Computed values

When intermetallic CaPd₅Bi₂ (I4/mmm) is calculated with r²SCAN, the imaginary part of the dielectric constant due to interband transitions at 0.5 eV is 80, the imaginary part of the dielectric constant due to interband transitions at 0.75 eV is 60, the imaginary part of the dielectric constant due to interband transitions at 1 eV is 41, the imaginary part of the dielectric constant due to interband transitions at 1.25 eV is 32, the imaginary part of the dielectric constant due to interband transitions at 1.5 eV is 27 and the imaginary part of the dielectric constant due to interband transitions at 2 eV is 21.
When In2Zr3Te6 (C2/m) is calculated with r²SCAN+rVV10, the imaginary part of the dielectric constant due to interband transitions at 3 eV is 10 and the imaginary part of the dielectric constant due to interband transitions at 5 eV is 11.
When La4RhSn (C2/c) is calculated with r²SCAN, the imaginary part of the dielectric constant due to interband transitions at 3 eV is 14 and the imaginary part of the dielectric constant due to interband transitions at 5 eV is 6.9.
We ran r²SCAN on intermetallic LaRhZn₂ (Cmcm) and found that its imaginary part of the dielectric constant due to interband transitions at 3 eV is 15 and its imaginary part of the dielectric constant due to interband transitions at 5 eV is 6.8.
We ran r²SCAN on intermetallic CaYPdAg (F-43m) and found that its imaginary part of the dielectric constant due to interband transitions at 3 eV is 5.9 and its imaginary part of the dielectric constant due to interband transitions at 5 eV is 7.4.
When intermetallic Rh₅Zn₆ (Immm) is calculated with r²SCAN, the imaginary part of the dielectric constant due to interband transitions at 0.5 eV is 70, the imaginary part of the dielectric constant due to interband transitions at 0.75 eV is 37, the imaginary part of the dielectric constant due to interband transitions at 1 eV is 26, the imaginary part of the dielectric constant due to interband transitions at 1.25 eV is 23, the imaginary part of the dielectric constant due to interband transitions at 1.5 eV is 22 and the imaginary part of the dielectric constant due to interband transitions at 2 eV is 16.
When intermetallic V₂MoRu (Fm-3m) is calculated with r²SCAN, the imaginary part of the dielectric constant due to interband transitions at 3 eV is 33 and the imaginary part of the dielectric constant due to interband transitions at 5 eV is 12.
When PtAu2In6 (Immm) is calculated with r²SCAN, the imaginary part of the dielectric constant due to interband transitions at 3 eV is 9.4 and the imaginary part of the dielectric constant due to interband transitions at 5 eV is 4.4.
We ran r²SCAN+rVV10 on lanthanum bismuth selenide (La₃Bi₂Se) (Immm) and found that its imaginary part of the dielectric constant due to interband transitions at 3 eV is 10 and its imaginary part of the dielectric constant due to interband transitions at 5 eV is 8.5.
We ran r²SCAN on intermetallic Sc₅Au₄Zn (P4/mmm) and found that its imaginary part of the dielectric constant due to interband transitions at 3 eV is 8.1 and its imaginary part of the dielectric constant due to interband transitions at 5 eV is 7.6.
When intermetallic Ni₂RhPt₃ (P4/mmm) is calculated with r²SCAN, the imaginary part of the dielectric constant due to interband transitions at 0.5 eV is 98, the imaginary part of the dielectric constant due to interband transitions at 0.75 eV is 59, the imaginary part of the dielectric constant due to interband transitions at 1 eV is 48, the imaginary part of the dielectric constant due to interband transitions at 1.25 eV is 40, the imaginary part of the dielectric constant due to interband transitions at 1.5 eV is 34 and the imaginary part of the dielectric constant due to interband transitions at 2 eV is 23.
We ran r²SCAN on intermetallic MgVRh (P4/nmm) and found that its imaginary part of the dielectric constant due to interband transitions at 3 eV is 22 and its imaginary part of the dielectric constant due to interband transitions at 5 eV is 9.2.
We ran r²SCAN on intermetallic Pt₅In (C2/m) and found that its imaginary part of the dielectric constant due to interband transitions at 0.5 eV is 110, its imaginary part of the dielectric constant due to interband transitions at 0.75 eV is 64, its imaginary part of the dielectric constant due to interband transitions at 1 eV is 52, its imaginary part of the dielectric constant due to interband transitions at 1.25 eV is 41, its imaginary part of the dielectric constant due to interband transitions at 1.5 eV is 30 and its imaginary part of the dielectric constant due to interband transitions at 2 eV is 19.
We ran r²SCAN on intermetallic MoIr₅ (Cmmm) and found that its imaginary part of the dielectric constant due to interband transitions at 0.5 eV is 124, its imaginary part of the dielectric constant due to interband transitions at 0.75 eV is 113, its imaginary part of the dielectric constant due to interband transitions at 1 eV is 85, its imaginary part of the dielectric constant due to interband transitions at 1.25 eV is 74, its imaginary part of the dielectric constant due to interband transitions at 1.5 eV is 58 and its imaginary part of the dielectric constant due to interband transitions at 2 eV is 44.
We ran r²SCAN on PdSi₄P₄ (P1) and found that its imaginary part of the dielectric constant due to interband transitions at 0.5 eV is 5.7, its imaginary part of the dielectric constant due to interband transitions at 0.75 eV is 11, its imaginary part of the dielectric constant due to interband transitions at 1 eV is 10, its imaginary part of the dielectric constant due to interband transitions at 1.25 eV is 8.3, its imaginary part of the dielectric constant due to interband transitions at 1.5 eV is 10 and its imaginary part of the dielectric constant due to interband transitions at 2 eV is 10.
When intermetallic BaCu₄Al₈ (I4/mmm) is calculated with r²SCAN, the imaginary part of the dielectric constant due to interband transitions at 0.5 eV is 79, the imaginary part of the dielectric constant due to interband transitions at 0.75 eV is 56, the imaginary part of the dielectric constant due to interband transitions at 1 eV is 47, the imaginary part of the dielectric constant due to interband transitions at 1.25 eV is 43, the imaginary part of the dielectric constant due to interband transitions at 1.5 eV is 41 and the imaginary part of the dielectric constant due to interband transitions at 2 eV is 35.
We ran r²SCAN on Ca3MgPd4 (P4/mmm) and found that its imaginary part of the dielectric constant due to interband transitions at 3 eV is 5.2 and its imaginary part of the dielectric constant due to interband transitions at 5 eV is 3.8.
When intermetallic Ru₂AlSn (P4/mmm) is calculated with r²SCAN, the imaginary part of the dielectric constant due to interband transitions at 0.5 eV is 24, the imaginary part of the dielectric constant due to interband transitions at 0.75 eV is 6.6, the imaginary part of the dielectric constant due to interband transitions at 1 eV is 3.1, the imaginary part of the dielectric constant due to interband transitions at 1.25 eV is 2.4, the imaginary part of the dielectric constant due to interband transitions at 1.5 eV is 4.0 and the imaginary part of the dielectric constant due to interband transitions at 2 eV is 8.6.
We ran r²SCAN on intermetallic La₅MgAl₄ (P4/mmm) and found that its imaginary part of the dielectric constant due to interband transitions at 3 eV is 9.9 and its imaginary part of the dielectric constant due to interband transitions at 5 eV is 3.6.
When Ca2Ir2Ge2B (C2/m) is calculated with r²SCAN, the imaginary part of the dielectric constant due to interband transitions at 3 eV is 13 and the imaginary part of the dielectric constant due to interband transitions at 5 eV is 7.9.
We ran r²SCAN on SrPt2GaGe (P4/nmm) and found that its imaginary part of the dielectric constant due to interband transitions at 3 eV is 6.9 and its imaginary part of the dielectric constant due to interband transitions at 5 eV is 4.6.
We ran r²SCAN on Mo3P2 (Pnma) and found that its imaginary part of the dielectric constant due to interband transitions at 3 eV is 22 and its imaginary part of the dielectric constant due to interband transitions at 5 eV is 12.
When LaMg4Ni2 (Cmmm) is calculated with r²SCAN, the imaginary part of the dielectric constant due to interband transitions at 3 eV is 8.6 and the imaginary part of the dielectric constant due to interband transitions at 5 eV is 3.3.
When yttrium zirconium nitride (YZr₃N₄) (Pm-3m) is calculated with r²SCAN, the imaginary part of the dielectric constant due to interband transitions at 3 eV is 1.4 and the imaginary part of the dielectric constant due to interband transitions at 5 eV is 5.2.